Computed values

compound	space group	case	theory	remark	result
Rh3MgCa2	-	thin film exposing the (10-10) face, about 10 Å thick (on the ordered crystal's own axes), with Sr for the outermost Ca	DFT-r2SCAN	-	density of states within about 0.2 eV of the Fermi energy 0.737 states/eV per atom
NbCoAl	Pnma	(100) surface, 12.1 Å film	DFT-r2SCAN	-	density of states within about 0.2 eV of the Fermi energy 0.848 states/eV per atom
Mo11V	-	thin film exposing the (001) face, about 13 Å thick ({110} on the underlying cubic axes)	SCAN+rVV10	-	density of states within about 0.2 eV of the Fermi energy 0.632 states/eV per atom
Sr6Rh2Ag	P-31m	(10-10) surface, 12.7 Å film	DFT-PBEsol	-	density of states within about 0.2 eV of the Fermi energy 0.678 states/eV per atom
monoclinic Al2In3P5 (010)	#12	5.6 Å film	DFT-PBEsol	-	density of states within about 0.2 eV of the Fermi energy 0.477 states/eV per atom
Cd2Cu9Ca	-	thin film exposing the (100) face, about 8 Å thick, with Hg for the outermost Cd	DFT-PBEsol	-	density of states within about 0.2 eV of the Fermi energy 0.376 states/eV per atom
VTa2NbC4	R3m	-	DFT-r2SCAN	-	density of states within about 0.2 eV of the Fermi energy 0.381 states/eV per atom
orthorhombic IrWO4	#65	-	rev-vdW-DF2	-	density of states within about 0.2 eV of the Fermi energy 0.275 states/eV per atom
V3Mo4	I4/mmm	-	r2SCAN+SOC	-	density of states within about 0.2 eV of the Fermi energy 0.566 states/eV per atom
hexagonal Al3RuTi2 (10-10)	#194	4.4 Å film	vdW-DF3-opt2	-	density of states within about 0.2 eV of the Fermi energy 1.312 states/eV per atom
tetragonal ZrHf3C4	#123	-	DFT-HSE06	-	density of states within about 0.2 eV of the Fermi energy 0.101 states/eV per atom
orthorhombic In2RhMg (001)	#63	8.4 Å film	DFT-r2SCAN	-	density of states within about 0.2 eV of the Fermi energy 0.458 states/eV per atom
tetragonal Ga4Cr2Sc (101)	#139	11.8 Å film	SOGGA	doubtful	density of states within about 0.2 eV of the Fermi energy 0.608 states/eV per atom; spin polarization P close to the Fermi level -19.40 %; maximum local spin moment 2.941 μ_B
tetragonal Au2RhSc3	#123	-	HSE12s+SOC	doubtful	density of states within about 0.2 eV of the Fermi energy 0.449 states/eV per atom
hexagonal TiPo (10-10)	#194	6.4 Å film	rev-vdW-DF2	-	density of states within about 0.2 eV of the Fermi energy 1.100 states/eV per atom
Au2In3	P63/mmc	(0001) surface, 6.6 Å film	DFT-r2SCAN	-	density of states within about 0.2 eV of the Fermi energy 0.338 states/eV per atom